Pd3Se2 in R32 | WC | ΔHf: -0.21 eV per atom
NbPO5 in P4/nmm | GGA-PBEsol (remark: doubtful) | average κL at 300 K: 10.67 W/(m·K) | in-plane (⊥ c) lattice thermal conductivity at 300 K: 12.69 W/(m·K) | κL,c(300 K): 6.629 W/(m·K) | mean κ_lat of the monoisotopic crystal at T = 300 K: 10.69 W/(m·K)